DFT-r2SCAN gives Ag<sub>6</sub>Re<sub>2</sub>O<sub>8</sub>TeSe (space group P2<sub>1</sub>, no. 4) a depth of the electron polaron state below the conduction band minimum of 0.88 eV and an electron self-trapping energy of 0.14 eV. DFT-r2SCAN predicts that Zn2Ti3O8 (space group P63mc) has a depth of the electron polaron state below the conduction band minimum of 1.11 eV and an electron self-trapping energy of 0.41 eV. DFT-r2SCAN predicts that TiNaKGeO₅ (space group #129) has a depth of the electron polaron state below the conduction band minimum of 2.17 eV, an electron self-trapping energy of 1.02 eV and a self-trapping energy of a metal- or metalloid-centered electron polaron of 1.02 eV. DFT-r2SCAN predicts that Rb₂PaTaO₆ (space group P6₃/mmc) has a depth of the electron polaron state below the conduction band minimum of 1.77 eV, an electron self-trapping energy of 0.87 eV and a self-trapping energy of a metal- or metalloid-centered electron polaron of 0.87 eV. DFT-r2SCAN predicts that La2TeO6 (space group P21) has a depth of the electron polaron state below the conduction band minimum of 3.03 eV, an electron self-trapping energy of 1.22 eV and a self-trapping energy of a metal- or metalloid-centered electron polaron of 1.22 eV.